Simulation summary

Calculations on InGa6AlN8 [P3m1, trigonal] with r²SCAN yield a lattice constant a of 3.213 Å and a lattice constant c of 21.02 Å.
Calculations on the (001) face of CaPt4Ge2 [P4_2/mnm, tetragonal] (5.9 Å film) with GGA-PBEsol yield a work function of 4.5 eV.
With GGA-PBEsol, we obtain for the (100) face of Hf2Mo3Si4 [P2_1/c, monoclinic] (12.5 Å film) a work function of 4.6 eV.
With EV93, we obtain for a substitutional Zn impurity at the Ga site in LiCuGa2Se4 [I-42m, tetragonal] (1 in 10) a calculated widest gap near the Fermi level of 1.095 eV and a calculated gap between filled and empty levels of 0.000 eV.
With HSE, we obtain for the (111) face of Sc2Rh6B [Fm-3m, cubic] (4.6 Å film) a density of states within about 0.2 eV of the Fermi level of 0.613 states/eV per atom.
With GGA-PBEsol, we obtain for TaIr8 [I4/mmm] a calculated band gap of 0.0 eV.
Calculations on the (110) face of RuPt2Ni2Al5 [P4mm, tetragonal] (6.4 Å film) with HSE (remark: doubtful) yield a density of states within about 0.2 eV of the Fermi level of 0.323 states/eV per atom.
Calculations on SrPtSb [P-6m2, hexagonal] with LDA (remark: doubtful: it includes the strain energy of another functional's geometry) yield a formation energy of -0.9 eV/atom.
Calculations on a substitutional C impurity at the N site in Zr5Al3N [P6_3/mcm, hexagonal] (1 in 4) with GAM yield a density of states within about 0.4 eV of the Fermi level of 0.706 states/eV per atom.
With SevenNet-0+D3(BJ) (machine-learned potential), we obtain for the (110) face of Ba3ZnN2O [P4/mmm, tetragonal] (5.7 Å film) a surface energy of 0.4 J/m2.
With GGA-PBEsol, we obtain for a neutral Sb-on-Mn antisite (next to 2 Mn, 3 Sb and 3 Sn) in Mn4SnSb3 [P-6m2] (32-atom cell) a mean outward shift of the defect site's first shell of neighbours of 0.179 Å and a largest shift of a host atom of 0.250 Å.
With N12-SX, we obtain for the (110) face of MgScGa [F-43m, cubic] (9.0 Å film) a calculated smallest direct gap of 0.367 eV.